As on S's site in free-standing monolayer GaS; HSE06 (remark: a charge is only barely stable); stable charge state at midgap Fermi level: -1 e; upper limit of the stable charge-state range: 1 e; most negative stable charge state: -1 e